Calculated properties

compound, symmetry, case, functional, remark, result
tetragonal ordered Hf0.5Ti0.5N, No. 123, "neutral Hf on the Ti site, 32-atom simulation cell, +2% equibiaxial strain parallel to (001)", LDA, -, "near-Fermi-level density of states (DOS, window half-width ≈ 0.4 eV) 0.377 states/eV per atom"
Al8N5P3, P3m1, "Pb substituting for Al (site 5 of 8), 12.5% Pb", WC, doubtful, "near-Fermi-level density of states (DOS, window half-width ≈ 0.4 eV) 0.173 states/eV per atom"
α-tin, No. 227, "neutral single vacancy, periodic cell with 32 atoms", PBEsol, -, "near-Fermi-level density of states (DOS, window half-width ≈ 0.4 eV) 0.337 states/eV per atom"
rhombohedral antimony, No. 166, "neutral single vacancy, periodic cell with 32 atoms", LDA, doubtful, "near-Fermi-level density of states (DOS, window half-width ≈ 0.4 eV) 0.323 states/eV per atom"
cubic TaFe3, No. 225, -, PBE, -, "near-Fermi-level density of states (DOS, window half-width ≈ 0.4 eV) 0.625 states/eV per atom; spin polarization near the Fermi level 0.28 %; Voigt–Reuss–Hill shear modulus 83.68 GPa; Hill-averaged Young's modulus 222.0 GPa; highest Gamma-point phonon wavenumber of the calculated cell 240.5 cm-1; maximum atom-resolved spin moment 2.593 μ_B"
rhombohedral Y3Pd4, No. 148, "neutral vacancy on the Pd sublattice (site 2 of 3), periodic cell with 28 atoms", r2SCAN, -, "near-Fermi-level density of states (DOS, window half-width ≈ 0.4 eV) 0.535 states/eV per atom"
WNbTe4, -, 2D slab, r²SCAN+D3(BJ), -, "near-Fermi-level density of states (DOS, window half-width ≈ 0.4 eV) 0.531 states/eV per atom"
trigonal Al4N3P, No. 156, "neutral vacancy on the Al sublattice (site 4 of 4), periodic cell with 32 atoms", SCAN, -, "near-Fermi-level density of states (DOS, window half-width ≈ 0.4 eV) 0.124 states/eV per atom"